Ag13In2(110) slab (P-1), 7.8-Å-thick slab by HSE06 (remark: doubtful) => mean density of states in a window of roughly ±0.2 eV centred on E_F 0.336 states/eV per atom
Li4SO (P4/mmm) by r²SCAN => computed band gap 3.3 eV